MoPt$_{8}$ [I4/mmm, tetragonal] by PET-OMat-S (machine-learned potential) (remark: without LO-TO splitting) -> highest zone-center phonon 177 cm-1